DFT results

## Fm-3m Ag(100)/C2/m In2Si2O7(110)
r2SCAN+rVV10 results
remark: this method failed a lab check: work of separation
work of separation: 1.01 J/m²

## Fm-3m PbSe(100) on R-3m CuGaO2(01-12)
r2SCAN+rVV10 results
work of separation: 0.670 J/m²
shortest distance across: 2.79 Å
interface dipole: -0.547 eV

## R-3m KBiS2(10-11)/Fd-3m Si(100), coincidence cell 3
r2SCAN+rVV10 results
work of separation: 1.13 J/m²
shortest distance across: 2.13 Å
interface dipole: -2.04 eV

## Im-3m Na(100)/Fm-3m ThP(100)
r2SCAN+rVV10 results
work of separation: 0.760 J/m²
shortest distance across: 2.79 Å
contact potential: -0.274 eV

## Pm-3m MgAu(110)/Fm-3m Cu(100), coincidence cell 4
r2SCAN+rVV10 results
work of separation: 2.64 J/m²
shortest distance across: 2.61 Å
contact potential: -0.431 eV

## P4/nmm WO3(001)/P-421m AgYTe2(001)
r2SCAN+rVV10 results
work of separation: 0.901 J/m²
shortest distance across: 2.37 Å
interface dipole: 1.91 eV

## Fm-3m Al(111)/Cm ScAl3N4(010) [wurtzite (11-20)]
r2SCAN+rVV10 results
remark: this method failed a lab check: work of separation
work of separation: 1.78 J/m²

## P63/mmc Ru(10-10)/Pc Ag2ZnSiS4(010)
r2SCAN+rVV10 results
remark: this method failed a lab check: work of separation
work of separation: 1.89 J/m²

## P-3m1 CaZn2As2(10-11)/Pnnm FeAs2(001)
r2SCAN+rVV10 results
work of separation: 1.12 J/m²
shortest distance across: 2.42 Å
interface dipole: -1.01 eV

## F-43m BN(100)/P4mm BaTiO3(100)
r2SCAN+rVV10 results
work of separation: 2.94 J/m²
shortest distance across: 1.37 Å
interface dipole: 0.223 eV

## I4/mmm Sr4As2O(110)/P63/mmc Mg3BN3(10-10)
r2SCAN+rVV10 results
work of separation: 0.845 J/m²
shortest distance across: 2.67 Å
interface dipole: -0.609 eV

## Ibam V6Si5(110)/Fm-3m TaN(100)
r2SCAN+rVV10 results
work of separation: 2.87 J/m²
shortest distance across: 2.01 Å
contact potential: 1.79 eV

## Fm-3m Cs2PtCl6(110)/F-43m ZnSe(110)
r2SCAN+rVV10 results
work of separation: 0.186 J/m²
shortest distance across: 2.63 Å
interface dipole: 0.124 eV

## Fm-3m Cu(110) on R-3c AlF3(01-12)
r2SCAN+rVV10 results
remark: this method failed a lab check: work of separation
work of separation: 0.425 J/m²

## Ccce AuSn4(001)/R-3m Ba3V2O8(0001)
r2SCAN+rVV10 results
remark: this method failed a lab check: work of separation
work of separation: 0.391 J/m²

## Fd-3m La2Sn2O7(100)/I4/mmm Ba4As2O(001)
r2SCAN+rVV10 results
work of separation: 1.98 J/m²
shortest distance across: 2.40 Å